crystal, symmetry, case, method, volume [Å³/atom]
Pb7Sn3, C2/m, +1% biaxial strain in the (001) plane, PBEsol, 29.3